Calculations on substitutional vanadium on the Sn site in SnTi3 (#221) (substituted fraction x = 1/8) with optB86b-vdW (remark: doubtful: it includes the strain energy of another functional's geometry) yield a substitution energy of 1.18 eV.
With rMS-RPBEl, we obtain for substitutional Bi on the Ta site (Bi_Ta) in L12 Ir3Ta (#221) (substituted fraction x = 1/8) (remark: doubtful: it includes the strain energy of another functional's geometry) a substitution energy of 4.54 eV.
With r2SCAN, we obtain for substitutional Hf on the Ca site (Hf_Ca) (7-fold site) in CaGe2 (#164) (substituted fraction x = 1/12) a substitution energy of 2.31 eV.
Calculations on substitutional Sn on the Ga site (Sn_Ga) in B4GaP5 (#160) (substituted fraction x = 1/4) with r2SCAN yield a substitution energy of 2.77 eV.
With r2SCAN, we obtain for Si substituting for Cu (site 2 of 2) in Cu3SbSe4 (I-42m) (1 in 24) a substitution energy of 0.56 eV.
Calculations on substitutional W on the Bi site (W_Bi) (3-fold site) in laitakarite (Bi4Se3) (#166) (substituted fraction x = 1/16) with SevenNet-0 (machine-learned potential) (remark: doubtful: it includes the strain energy of another functional's geometry) yield a substitution energy of 3.10 eV.
Calculations on substitutional Mg on the Zn site (Mg_Zn) (site 1 of 5) in HgS4Se2Zn5 (#1) (substituted fraction x = 1/10) with PET-OMAD-S (machine-learned potential) yield a substitution energy of -1.12 eV.
Calculations on substitutional Cd on the K site (Cd_K) in cubic KO3Ta (substituted fraction x = 1/8) with SevenNet-0 (machine-learned potential) yield a substitution energy of 2.91 eV.
With r²SCAN+rVV10, we obtain for substitutional Mn on the Cr site (Mn_Cr) in Al2CrCu (#123) (substituted fraction x = 1/8) a substitution energy of -0.52 eV.
With r²SCAN+rVV10, we obtain for substitutional Al on the Zn site (Al_Zn) (next to 1 W, 5 Zn and 8 Zr) in WZn3Zr4 (#123) (substituted fraction x = 1/12) a substitution energy of -0.41 eV.
Calculations on substitutional La on the Hf site (La_Hf) in GeHf2O8Ti (#10) (substituted fraction x = 1/4) with LDA (remark: doubtful: it includes the strain energy of another functional's geometry) yield a substitution energy of 3.95 eV.
With HSE06, we obtain for substitutional F on the O site (F_O) (site 3 of 6) in In2O6VZn (#1) (substituted fraction x = 1/18) a substitution energy of -1.18 eV.